Calculated properties

an O vacancy near the interface of amorphous ZrO2 on amorphous SiO2 (0.3 Å into the amorphous ZrO2 from interface 1, at a site bonded to 1 Si + 1 Zr) was studied in DFT-r2SCAN (remark: one site in one model; a metastable level in HSE06; the same calculation in HSE06 missed its lab check), where its thermodynamic transition level ε(+1/0) relative to the valence band maximum of amorphous ZrO2 equals 1.79 eV.

hydrogen interstitial near the heterointerface of an amorphous ZrO2 film on amorphous Al2O3 (2.2 Å into the amorphous Al2O3 from interface 1, bonded to 1 O at charge +1, bonded to 1 Al at charge -1) was studied in HISS (remark: one site in one model; a metastable level in HSE06; the H stays a proton, with its electrons on the stack's own atoms; the same calculation in HSE06 missed its lab check), where its thermodynamic transition level ε(+1/0) relative to the valence band maximum of amorphous ZrO2 equals 5.44 eV and its thermodynamic transition level ε(0/-1) relative to the valence band maximum of amorphous ZrO2 equals 3.78 eV.